{"compound": "dangling bond of As3≡Ga• type near the GaAs(110)/HfO2 interface", "system": "1.0 Å into the GaAs from interface 1, the upper (110) face of GaAs against HfO2, total charge +1, reaction: Ga-H + H in a bond of the channel → bare Ga + H2", "method": "r²SCAN", "remark": "one path at one site in one model; the bonds that change differ from those named; not checked against measurements", "energy of the initial state relative to the neutral dangling bond alone, H2 in the gas and a hole at the valence edge of GaAs [eV]": -0.45, "energy of the transition state relative to the neutral dangling bond alone, H2 in the gas and a hole at the valence edge of GaAs [eV]": 0.04, "energy of the final state relative to the neutral dangling bond alone, H2 in the gas and a hole at the valence edge of GaAs [eV]": -0.66}